Computed values

1. yttrium pyrogermanate [C2/m]: DFT (r2SCAN) density 4.66 g/cm³, energy above competing phases 23 meV/atom, cohesive energy 6.09 eV/atom
2. Ag$_5$Pt$_2$H$_4$ [P4/mmm]: r2SCAN+D4 density 11.24 g/cm³, energy above competing phases 41 meV/atom, states at Fermi level 0.17 per eV per atom
3. YB [R$\bar{3}$m]: r2SCAN+D4 density 4.85 g/cm³, energy above competing phases 67 meV/atom, states at Fermi level 0.83 per eV per atom
4. Pb3Cd2O8 [P63mc]: DFT (r2SCAN) density 8.38 g/cm³, energy above competing phases 38 meV/atom, cohesive energy 3.61 eV/atom